First-principles data

Formula; Symmetry; Case; Functional; Remark; ΔE_seg (site adjacent to the fault plane, nearest position, negative = segregation favored) [eV]; Minimum segregation energy among sites near the fault, negative if attractive [eV]
cubic InAs; F-43m, no. 216; substitutional Al solute on the In site at a coherent (111) twin boundary, a rotation twin, charge 0; HSE06 on r2SCAN geometries; not checked against measurements; 0.013; -0.005